First-principles data

CuInP2S6-type monolayer CuInP2S6, at -4% biaxial strain, uniform polarization reversal at fixed lattice, starting with the dipole pointing up, s is the path length over all atoms; r2SCAN+rVV10 (remark: not checked against measurements); energy relative to the start at s = 0.24 Å: 15.9 meV per 10-atom cell; energy relative to the start at s = 0.47 Å: 41.8 meV per 10-atom cell; energy relative to the start at s = 0.71 Å: 62.4 meV per 10-atom cell; energy relative to the start at s = 0.94 Å: 75.2 meV per 10-atom cell; energy relative to the start at s = 1.17 Å: 83.8 meV per 10-atom cell; energy relative to the start at s = 1.42 Å: 86.9 meV per 10-atom cell